Computed values

## silanol-terminated SiO$_{2}$(101) in the α-cristobalite structure, α$_{OH}$ = 4.9 OH/nm² (single silanols only), reaction O-HfCl3* + NH3 → O-HfCl2(NH2)* + HCl (co-reactant's ligand exchange; following O-H* + HfCl4 → O-HfCl3* + HCl; the grafted Hf is bonded to one O and one OH of the surface), 1.63 nm² simulation cell
RPBE//r²SCAN+rVV10 results
remark: r2SCAN+rVV10 missed its lab check on barriers; the saddle may be that of another motion
activation barrier relative to the adsorbed state: 1.51 eV
E$_{TS}$ relative to separated reactants: 0.77 eV
reverse barrier from the adsorbed products: 0.03 eV
ΔE‡_overall, largest rise from any state to a subsequent one, desorption step included: 1.51 eV

## baddeleyite-type HfO$_{2}$, hafnium monovacancy (V$_\text{Hf}$), charge -3, spin 1/2, about C1 symmetry, nucleus: O with 2 Hf at 2.05 to 2.09 Å and 1 O at 2.20 Å, with the most spin
HSE06 hybrid DFT results
remark: this charge is never the stable one
integrated p spin density inside the atomic PAW sphere: 0.651 electrons

## amorphous InGaZnO4 of low density (5.24 g/cm³), O atom (bonded to 2 Ga and 1 Zn; 3.72 Å from the defect) at interstitial H (charge +1; as a hydroxyl; nearest metals In at 2.6 Å, Zn at 2.7 Å, Zn at 2.7 Å, Zn at 2.7 Å and Ga at 3.3 Å)
r2SCAN meta-GGA results
remark: such values missed their lab check; a learned potential made the glass
C_Q (e²qQ/h) of ¹⁷O: 5.37 MHz
asymmetry parameter of the nuclear quadrupole interaction: 0.31

## Zn/Zr co-substituted wurtzite GaN with cation-site fractions of 16.7% Zn and 16.7% Zr, (0001) film, equibiaxial strain -2%, one SQS realization, cell contents Ga$_{32}$Zn$_{8}$Zr$_{8}$N$_{48}$
r2SCAN meta-GGA results
remark: the same calculation in r2SCAN+rVV10 missed its lab check
ε∞ (E ⊥ c): 6.01
extraordinary component of the high-frequency dielectric tensor, E ∥ c: 6.26

## Ir(111), with a quarter layer of O in fcc hollows (2×2), O atom (in C6H5CoO; bonded to C, and to Ir of the surface) of reacted CoCp(CO)2 (split into C6H5CoO (on Ir) and CO (on Ir)), coverage 0.98 per nm²
PBEsol ΔSCF on r²SCAN+rVV10 geometries results
remark: not checked against measurements; other products may be lower
core-level O 1s binding-energy shift (relative to O bonded to C in gaseous CoCp(CO)2, after adding the adsorbate-free surface's work function): -2.16 eV

## an O vacancy near the interface of SiO2 on GaN(1-100), 2.2 Å into the amorphous SiO2 from interface 2, at a site bonded to 2 Si
HSE06 hybrid DFT results
remark: one site in one model; a metastable level; this method missed its lab check
trap energy E$_{T}$ − E$_{V}$ for the +2/+1 transition, with respect to the GaN valence band: 0.95 eV
energy from the +2/+1 defect transition level up to the GaN CBM: 2.26 eV
+2/+1 trap level above the valence band edge of amorphous SiO$_{2}$: 2.15 eV
thermodynamic transition level (+2/+1), energy below the conduction band minimum of amorphous SiO$_{2}$: 5.32 eV
trap energy E$_{T}$ − E$_{V}$ for the +1/0 transition, with respect to the GaN valence band: 0.94 eV
energy from the +1/0 defect transition level up to the GaN CBM: 2.27 eV

## amorphous oxide with a metal composition of In:Ga:Zn = 2:1:1, O atom (bonded to 3 In and 1 Zn at 1.96 to 2.26 Å), melt-quench model no. 2, without defects
r2SCAN meta-GGA results
remark: such values missed their lab check; a learned potential made the glass
C_Q (e²qQ/h) of ¹⁷O: 2.23 MHz
asymmetry parameter of the nuclear quadrupole interaction: 0.61

## CH$_{2}$OH adsorbed on the Ru(10$\bar{1}$5) surface at an ethylbenzene precoverage of 1.8 nm⁻², 1.69 nm² cell, PhEt: ethylbenzene
r²SCAN+rVV10//rev-vdW-DF2 results
remark: the same calculation in rev-vdW-DF2 missed its lab check on clean surfaces
formation energy (gas-phase references: CH$_{4}$, H$_{2}$O, H$_{2}$): 0.88 eV